Calculated properties

- InY₅N₆ (#10): TPSS calculated electronic band gap 0.68 eV
- C₁₇H₁₀N₅O₈S₄ (#2): optB86b-vdW calculated Eg (direct) 0.783 eV
- Cu2HgGeSe3Te (Cm): PET-MAD-S 1.6 (machine-learned potential) G_VRH 21.54 GPa, VRH-averaged elastic modulus E 57.33 GPa, Poisson's ratio (Voigt–Reuss–Hill average) 0.331, polycrystalline longitudinal sound velocity 3.631 km/s, S-wave velocity of the polycrystalline material 1.826 km/s, Debye temperature ΘD from the average sound velocity 209.7 K
- MoTaSSe₃ (#156): rev-vdW-DF2 electronic density of states near the Fermi level (within about 0.2 eV) 0.481 states/eV per atom
- Al₃In₃P₂As₄ (#156), (0001)-plane biaxial strain: -0.75%: PBEsol atomic volume 24.3 Å^3/atom
- MnZrO₄ (#14): LAK calculated electronic band gap 1.31 eV
- Na2IrBr5 (P4/mmm): PBEsol atomic volume 30.4 Å^3/atom
- Ta₂P₃ (#12): PET-OMat-S (machine-learned potential) formation energy per atom -0.58 eV/atom
- AlRh₄Ti₅ (#123): PBEsol (remark: without LO-TO splitting) highest optical phonon frequency at Γ 330 cm⁻¹
- P2S7 (P-1): SG4 (remark: doubtful: it includes the strain energy of another functional's geometry) formation energy per atom -0.11 eV/atom
- PuAl3 (R-3m), +3.6% uniaxial strain along [11-20]: PBEsol (remark: not the ground state) lattice constant a 6.052 Å, unit-cell edge length c 21.11 Å, theoretical density 7.086 g/cm3, mean distance to the closest neighbouring atom 2.881 Å, shortest bond length from Pu to its first coordination sphere 2.959 Å, distance from Pu to its farthest first-shell neighbor 3.138 Å; vs measured: unstrained PuAl3 (hexagonal, P63/mmc): density 6.894 g/cm³ (form stable below 1188 K, X-ray density)
- ordered SrSe₀.₂₅Te₀.₇₅ (#65), [100] axis strained uniaxially by +1.2%: HSE06 distance from Te to its farthest first-shell neighbor 3.375 Å, strain averaged over the two transverse directions -0.317 %
- C20H12N4NiS8 (P-1), at 2 GPa: HISS net magnetic moment μ 0.04 μB per atom
- ilmenite-type SnZnO₃: r²SCAN atomic volume 11.5 Å^3/atom
- Al₂NiFe (#123): EAM (force field) lowest ω_opt(Γ) (< 0 if imaginary) 160.9 cm⁻¹
- RhSrBaH₅ (#44), [100] axis strained uniaxially by +1.2%: HSE06 lattice constant a 5.441 Å, unit-cell parameter b 5.575 Å, unit-cell edge length c 7.943 Å, theoretical density 4.589 g/cm3, mean distance to the closest neighbouring atom 1.962 Å, shortest bond length from Rh to its first coordination sphere 1.678 Å
- La2Cd2Ge (Cmcm): PBEsol electronic density of states near the Fermi level (within about 0.2 eV) 0.927 states/eV per atom
- C₄H₁₂Si (#62), at 2 GPa: rVV10 atomic volume 7.8 Å^3/atom
- Cr₅CuSe₈ (#216): MACE-MPA-0 (machine-learned potential) lowest ω_opt(Γ) (< 0 if imaginary) 78.02 cm⁻¹
- UV2 (Fd-3m): HSE06 electronic density of states near the Fermi level (within about 0.2 eV) 1.304 states/eV per atom
- SnPt₂Np₂ (#127): HSE06 net magnetic moment μ 1.59 μB per atom
- ordered Ti₀.₅Hf₂.₅Ta₂ (#123): PBEsol electronic density of states near the Fermi level (within about 0.2 eV) 1.663 states/eV per atom, G_VRH 28.86 GPa, VRH-averaged elastic modulus E 80.80 GPa, c11 154.1 GPa, c12 120.2 GPa, c13 127.7 GPa
- GeH₃Br (#36): MACE-MPA-0+D3(BJ) (machine-learned potential) (remark: doubtful: it relaxed to a cell whose proportions differ from the given one's by over 8%) formation energy per atom -0.26 eV/atom
- Al₂WNb₃B₂ (#156): TPSS formation energy per atom -0.36 eV/atom
- InAl₂As₃ (#36): sX-LDA calculated Eg (direct) 1.628 eV
- Fe₂NbMn₃ (#123): r²SCAN c44 21.65 GPa, largest local magnetic moment (spin contribution) 3.484 μB
- GaCoMg (#129): PBEsol (remark: without LO-TO splitting) highest optical phonon frequency at Γ 294 cm⁻¹
- HfZnO₃ (#148): HSE06 calculated Eg (direct) 5.856 eV
- rhombohedral Bi (#166), (101̄0)-plane biaxial strain: -2%: rev-vdW-DF2 electronic density of states near the Fermi level (within about 0.2 eV) 0.108 states/eV per atom
- AlKTe₂ (#84): HSE06 calculated electronic band gap 2.72 eV
- FeScGe (#139), AFM, alternating (100) planes: r²SCAN net magnetic moment μ 0.00 μB per atom
- Au₂CaSi₂ (#139): OFR2 (remark: doubtful: it includes the strain energy of another functional's geometry) formation energy per atom -0.49 eV/atom